Computed values

When Gd2B3C2 [No. 65] is calculated with r²SCAN, the net magnetic moment μ is 2.06 μ_B/atom.
When the (100) surface of MgCe2Cu2 [P4/mbm] (3.9 Å film) is calculated with PBEsol, the net magnetic moment μ is 0.47 μ_B/atom.
When the (110) surface of AmP [Fm-3m] (8.0 Å film) is calculated with PBEsol+D4, the net magnetic moment μ is 3.00 μ_B/atom.
We ran HSE06 on a (11-20)-oriented Fe7Co surface [No. 187] (film thickness 6.1 Å) and found that its net magnetic moment μ is 2.77 μ_B/atom.
We ran HSE06 on a (100)-oriented Mn2Zr2CGe2 surface [No. 139] (film thickness 3.8 Å) and found that its net magnetic moment μ is 1.23 μ_B/atom.
When a (100)-oriented MnNi2Zn surface [No. 139] (film thickness 3.7 Å) is calculated with WC, the net magnetic moment μ is 1.18 μ_B/atom.
We ran r²SCAN on Fe2Pd8Ag [C2/m] and found that its net magnetic moment μ is 0.82 μ_B/atom.
We ran r2SCAN+rVV10 on a sheet of Cr3CoTe8 [C2/m] (1 layer) and found that its net magnetic moment μ is 0.67 μ_B/atom.
We ran r²SCAN on Fe6MnCo2 [No. 148] and found that its net magnetic moment μ is 2.58 μ_B/atom.
We ran PBEsol on Rh2Co3Ni [No. 12] and found that its net magnetic moment μ is 1.08 μ_B/atom.
When a (100)-oriented BiMnO3 surface [No. 62] (film thickness 11.2 Å) is calculated with r²SCAN, the net magnetic moment μ is 0.80 μ_B/atom.
We ran PBEsol on a (11-20)-oriented Co2NiCu surface [No. 156] (film thickness 7.4 Å) and found that its net magnetic moment μ is 0.98 μ_B/atom.
We ran r2SCAN+D3(BJ) on ZrTiVSe6 [No. 8] and found that its net magnetic moment μ is 0.14 μ_B/atom.
When the (010) surface of Na2CrF4 [P21/c] (18.7 Å film) is calculated with vdW-DF-C09, the net magnetic moment μ is 0.57 μ_B/atom.
When UNi2As2 [No. 129] is calculated with PBEsol+SOC, the net magnetic moment μ is 0.35 μ_B/atom.
We ran HSE06 on a (110)-oriented TiMnAl2 surface [No. 123] (film thickness 3.9 Å) and found that its net magnetic moment μ is 1.19 μ_B/atom.
When CoPt2Ni9 [P-3m1] is calculated with HSE06, the net magnetic moment μ is 0.97 μ_B/atom.
When Co2BiO6 [No. 162] is calculated with HISS, the net magnetic moment μ is 0.11 μ_B/atom.
We ran OFR2 on Fe4Co8In3Ga [No. 221] and found that its net magnetic moment μ is 1.28 μ_B/atom.
When Mg2ZnNiO4 [Cmmm] is calculated with HSE06 (remark: not the ground state), the net magnetic moment μ is 0.25 μ_B/atom.
When a (110)-oriented CoPt8 surface [No. 139] (film thickness 5.8 Å) is calculated with r²SCAN, the net magnetic moment μ is 0.34 μ_B/atom.
We ran r2SCAN+rVV10 on V4FeGe3 [No. 140] and found that its net magnetic moment μ is 0.36 μ_B/atom.
When the (001) surface of MnPt3Cu [Cmcm] (5.8 Å film) is calculated with PBEsol (remark: not the ground state), the net magnetic moment μ is 0.88 μ_B/atom.
We ran PBEsol on a (100)-oriented Mg4MnSTe4 surface [No. 82] (film thickness 4.9 Å) and found that its net magnetic moment μ is 0.50 μ_B/atom.
When a (11-20)-oriented Co2PdNi surface [No. 187] (film thickness 7.7 Å) is calculated with LDA, the net magnetic moment μ is 1.14 μ_B/atom.
When Ti2Ag3 [P4/nmm] is calculated with LDA, the net magnetic moment μ is 0.09 μ_B/atom.
We ran PBEsol on a (100)-oriented ScFeC2 surface [No. 129] (film thickness 6.6 Å) and found that its net magnetic moment μ is 0.26 μ_B/atom.
We ran PBEsol on a (11-20)-oriented MnFe surface [No. 187] (film thickness 7.3 Å) (remark: doubtful) and found that its net magnetic moment μ is 0.63 μ_B/atom.
We ran HSEsol on U2SbN2 [I4/mmm] and found that its net magnetic moment μ is 0.63 μ_B/atom.
We ran HSE06 on LiVF4 [No. 65] and found that its net magnetic moment μ is 0.33 μ_B/atom.
We ran PBEsol on the (001) surface of Ca3Co4Ga2 [C2/m] (7.7 Å film) and found that its net magnetic moment μ is 0.38 μ_B/atom.
We ran optB88-vdW on a (110)-oriented HfNbMn2 surface [No. 225] (film thickness 6.5 Å) and found that its net magnetic moment μ is 0.60 μ_B/atom.